Calculated properties

At the r2SCAN level, Ca2Co14B [P42/mnm] shows a V/N of 13 A^3/atom.

At the r2SCAN level, K3Al12O4N10 [P-42m] shows a net magnetization of 0.0 Bohr magnetons per atom.

According to PBEsol, TiNi6Pt4ZnAl8 [I4/mmm] has a volumetric mass density of 9.50 g/cc, a decomposition energy (negative if stable) of 36 meV/atom and a DOS at E_F of 0.42 per eV per atom.

According to r2SCAN+rVV10, BaMn2Sb2 [I4/mmm] has a formation energy from the elements of -0.7 eV per atom.